formula; system; functional; remark; IAO partial charge on O in the ground state [e]
SiO2 film on the Si(001) substrate; "O atom (bonded to 1 C at 1.42 Å and 1 Si at 1.61 Å with an angle of 121°; bonded to the added C; 3.9 Å into the amorphous SiO2 from the interface) at an O dangling bond (backed by one Si) with added CH3 (charge 0; 4.8 Å into the amorphous SiO2 from the interface) in a stack"; hybrid DFT (HSE06); one small model of the interface; -0.68
nitrogen-containing SiO2 on the ±(0001) surfaces of 4H-SiC; "O atom (bonded to 2 Si at 1.58 to 1.69 Å with an angle of 145°; 2.3 Å from the defect's centre; 0.9 Å into the amorphous SiO2 from the interface at the C face (000-1) of 4H-SiC) at interstitial H (charge -1; 0.2 Å into the amorphous SiO2 from the interface at the C face (000-1) of 4H-SiC) in a stack"; hybrid DFT (HSE06); "one small model of the interface; atoms move off their sites"; -0.93